Calculated properties

Ti₄S₂Te₅Se, freestanding sheet by DFT-LDA (remark: doubtful: the cell and its end members may not have kept one structure) → ΔE_mix vs. isostructural 2D Ti₂SSe₃ and 2D Ti₂STe₃ -2.075 meV atom⁻¹
Ti₂STe₂Se, freestanding sheet by GGA-PBE (remark: doubtful: the cell and its end members may not have kept one structure) → ΔE_mix vs. isostructural 2D Ti₂SSe₃ and 2D Ti₂STe₃ -4.672 meV atom⁻¹